r2SCAN gives the (11-20) surface of Zr2Ti2CN3 (space group R3m) (7.8 Å film) (remark: doubtful: it includes the strain energy of another functional's geometry) an E_surf of 2.96 J/m^2.

MACE-MPA-0 (machine-learned potential) predicts that a (110)-oriented gallium-III surface (space group I4/mmm) (14.0 Å film) has an E_surf of 0.51 J/m^2. Measurements on Ga (Cmce) find a mean surface energy of 0.77 J/m² (293 K).